Computed values

## monoclinic MnMgS2 (space group C2/m)
DFT (LDA) results
remark: doubtful
CBM effective mass: 1.07 m0

## trigonal MoReS2Se2 (space group P3m1)
PBE+D3(BJ) results
DOS within ~0.4 eV of EF: 0.404 states/eV per atom

## rhombohedral Al3InZn2O8 (space group R-3m)
MACE-MPA-0 (machine-learned potential) results
V/N: 10.7 Å^3/atom

## wurtzite beryllium telluride
DFT-PBE results
remark: doubtful: the cell isn't fully relaxed
G_VRH: 36.26 GPa
VRH Young's modulus: 98.84 GPa
elastic stiffness coefficient c11: 167.9 GPa
elastic stiffness coefficient c12: 101.3 GPa
elastic stiffness coefficient c13: 81.62 GPa

## LiTaO3 (space group R-3c), -1% uniaxial strain along [0001]
DFT-r2SCAN results
theoretical minimum direct band gap: 3.839 eV
experiment: unstrained LiTaO3 (R3c): smallest direct gap 4.9 eV (298 K)

## tetragonal AlInO3 (space group I4/mcm)
DFT (LDA) results
V/N: 9.7 Å^3/atom

## tetragonal WSe3 (tungsten triselenide) (space group P4/ncc)
DFT-PBE results
CBM effective mass: 0.72 m0

## monoclinic Al2Sc2InYN6 (space group C2), -1.6% uniaxial strain along [010]
PET-OMAD-S (machine-learned potential) results
V/N: 11.0 Å^3/atom

## tetragonal ZnK3H5 (space group I4/mcm), +0.75% biaxial strain in the (100) plane
DFT-PBEsol results
energy relative to the unstrained structure: -0.084 meV atom⁻¹
mean in-plane stress σ∥ (positive = tensile): 0.292 GPa

## rhombohedral Co7LiO8 (space group R-3m)
DFT-PBE results
enthalpy of formation: -0.78 eV/atom

## rock-salt TiN (space group Fm-3m), +3.6% biaxial strain in the (001) plane, other dimensions held
DFT-PBE results
theoretical VBM–CBM gap: 0.00 eV
experiment: unstrained TiN (rock-salt (B1), Fm-3m): band gap 0 eV (a metal, no gap)

## orthorhombic GeRuSe4 (space group Cmmm), at 2 GPa
PET-OMAD-S (machine-learned potential) results
V/N: 21.1 Å^3/atom

## tetragonal Zr2TiSiO8 (space group I-4)
DFT-PBEsol results
V/N: 10.2 Å^3/atom

## SnP3 (space group R-3m), +1.5% uniaxial strain along [0001]
DFT-PBE results
remark: without LO-TO splitting
highest-frequency Γ mode without LO–TO splitting: 393 cm^-1

## trigonal AgGaO2 (silver gallate) (space group P3m1)
DFT-PBE results
remark: doubtful
DOS within ~0.2 eV of EF: 0.201 states/eV per atom

## orthorhombic WTa2Si6 (space group C222)
DFT-PBE results
enthalpy of formation: -0.37 eV/atom